Calculated properties

1. Ge1 Ni1 Pt1 Si1 in Pmm2, under an applied pressure of 7.5 GPa: HSEsol calculated band gap 0.00 eV
2. Ga3 N6 Sc2 Y1 in P-3m1, at the lattice parameters of YSc2Al3N6: DFT-HSE06 calculated band gap 1.29 eV